Calculated properties

[r2SCAN's bands fitted to HSE06's (with spin-orbit coupling)] TlBiS2 in R-3m: band gap used in the calculation (HSE06 with spin-orbit coupling) = 0.38 eV